Simulation summary

GeMoO2 (space group R-3m)
functional: r2SCAN
E_form: -1.28 eV/atom

Ga₇Mg₁₆N₃₂P₈Tl (space group Cm, no. 8)
functional: r2SCANh
E_form: -0.94 eV/atom

alpha-Bi₂Pd (space group C2/m, no. 12)
functional: r2SCAN+rVV10
E_form: -0.21 eV/atom

InNb6Te8 (space group P-3)
functional: r2SCAN
E_form: -0.51 eV/atom

Zn2OS (space group I-42d)
functional: r2SCANh
E_form: -1.28 eV/atom

Os₃Th₇ (space group P6₃mc, no. 186)
functional: r2SCAN
E_form: -0.35 eV/atom

Cu₂NaS₂ (space group P-3m1, no. 164)
functional: r2SCAN
E_form: -0.64 eV/atom

Zn8Ga15TiO32 (space group R-3m)
functional: r2SCANh
E_form: -2.08 eV/atom

N₃₂OTi₃₂ (space group P-43m, no. 215), spin-paired calculation
functional: r2SCAN
E_form: -1.89 eV/atom

Ag18Bi5WSe18 (space group P1)
functional: r2SCAN+rVV10
E_form: -0.14 eV/atom

Bi₅Pt₃Sn (space group P2/m, no. 10)
functional: r2SCAN
E_form: -0.31 eV/atom

yttrium borate (YBO₃) (space group Cmcm, no. 63)
functional: r2SCAN
E_form: -3.37 eV/atom

Br₃CdIn (space group Pnma, no. 62)
functional: r2SCAN
E_form: -0.95 eV/atom

Ac₂InZn (space group Fm-3m, no. 225)
functional: r2SCAN
E_form: -0.40 eV/atom

AlCd₂₄Hg₈Te₃₂ (space group Cm, no. 8), spin-paired calculation
functional: r2SCAN+rVV10
E_form: -0.40 eV/atom

Ti4AlSiN2 (space group P-6m2)
functional: r2SCAN
E_form: -1.30 eV/atom